Task: estimate the Eliashberg theory (on r2SCAN's linear response, with PBEsol's spin-orbit correction) result for Ti<sub>3</sub>SnN [Cmcm] (spin-orbit: if heavy).
Answer: ξ<sub>0</sub> (clean limit, r2SCAN + any SOC correction) 1207 nm and electron–phonon coupling constant times mean square phonon energy (r2SCAN, including any spin–orbit correction) 335 meV²

Task: estimate the Eliashberg theory (on r2SCAN's linear response, with PBEsol's spin-orbit correction) result for Ca<sub>2</sub>Pd<sub>3</sub>Sb<sub>4</sub> [I4/mmm].
Answer: ξ<sub>0</sub> (clean limit, r2SCAN + any SOC correction) 190 nm, electron–phonon coupling constant times mean square phonon energy (r2SCAN, including any spin–orbit correction) 83 meV² and α²F-weighted log-average phonon energy from r2SCAN, including any correction for SOC 7.8 meV